Within r²SCAN, SnTi₄Hf (space group P6/mmm, no. 191) is found to have a shortest Ti–Ti distance of 2.73 Å and a shortest Hf–Sn distance of 2.89 Å.
FeNi9Sn2 (space group P4/mmm) was studied in r²SCAN, where its magnetization equals 0.50 T and its spin polarisation P(E_F) equals -46 %.
Na2PuSe2S (space group C2/m) was studied in r²SCAN, where its net magnetization equals 0.67 μB per atom.
Within r²SCAN, FeCu₃S₄ (space group P4̄3m, no. 215) is found to have a net magnetization of 0.38 μB per atom.
Within r²SCAN, Ni₂W₃N (space group P4₁32, no. 213) is found to have a V/N of 12.1 Å3/atom.
Within r2SCAN+rVV10, Sc₂NaI₆ (space group P3̄1c, no. 163) is found to have a magnitude of the spin contribution to the scandium magnetic moment in the presence of SOC of 0.31 μB.
Ag2V2O7 (space group C2/c) was studied in r²SCAN, where its V/N equals 15.5 Å3/atom.
Within r²SCAN, Al₅Ir₂Ca (space group Immm, no. 71) is found to have a shortest Ir–Al distance of 2.40 Å and a shortest Ca–Ir distance of 3.26 Å.
Within r2SCAN+U, CoNa₃O₃ (space group P1̄, no. 2) is found to have a bulk elastic modulus of 57 GPa.
Within r²SCAN, Ti₄C₂AsSe (space group P6̄m2, no. 187) is found to have an imaginary dielectric function ε_2 (interband only) at 0.5 eV of 42, an imaginary dielectric function ε_2 (interband only) at 0.75 eV of 33, an imaginary dielectric function ε_2 (interband only) at 1 eV of 30, an imaginary dielectric function ε_2 (interband only) at 1.25 eV of 32, an imaginary dielectric function ε_2 (interband only) at 1.5 eV of 23 and an imaginary dielectric function ε_2 (interband only) at 2 eV of 15.
Within r²SCAN, VAgRb₂Se₄ (space group Fddd, no. 70) is found to have an E_g (r2SCAN, no SOC) of 1.27 eV.
Within r²SCAN, Ca3Si2As4 (space group P21/c) is found to have an elastic modulus c11 of 98.0 GPa, an elastic modulus c12 of 25.6 GPa, an elastic modulus c13 of 34.9 GPa, an elastic modulus c22 of 99.7 GPa, an elastic modulus c23 of 33.9 GPa and an elastic modulus c33 of 105 GPa.
Within r²SCAN, MoRhPt (space group I4mm) is found to have an absorption cross section per particle volume (C_abs/V) for a small sphere immersed in water, 400 to 700 nm of 8.5 μm²/μm³ and an absorption cross section per particle volume (C_abs/V) for a small sphere immersed in water, 700 to 1350 nm of 2.2 μm²/μm³.
Within r2SCAN+U, VHfF₆ (space group C2/m, no. 12) is found to have a shortest Hf–F distance of 2.00 Å and a shortest V–F distance of 2.07 Å.
Mo₂C (dimolybdenum carbide) (space group P3̄m1, no. 164) was studied in r²SCAN, where its absorption cross section per particle volume (C_abs/V) for a small sphere immersed in water, 400 to 700 nm equals 11 μm²/μm³ and its absorption cross section per particle volume (C_abs/V) for a small sphere immersed in water, 700 to 1350 nm equals 4.0 μm²/μm³.
Within r²SCAN, 193Ir Mössbauer spectroscopy of AlIr₂Fe₄Si (space group P4̄m2, no. 115) is found to have an Ir IS vs. Ir metal of 0.43 mm/s.